With DD-PBE0 on HSE06 geometries, we obtain for a nearest-neighbor V_{O}–Hᵢ pair in hexagonal lanthana (P-3m1, trigonal) (charge -2, spin 3/2, on the O site with 4 La at a mean 2.39 Å, about C3v symmetry, nucleus: La with 6 O at 2.41 to 2.78 Å, with the most spin) (remark: hardly checked against measurements for such a metal; the ground state is unsure; the orbital term is left out, and may be large; the isotropic part lacks core polarization) an isotropic HFCC for lanthanum-139 of 169 MHz and an axial component T of the ¹³⁹La A-tensor (A∥ = a_iso + 2T) of 4.51 MHz.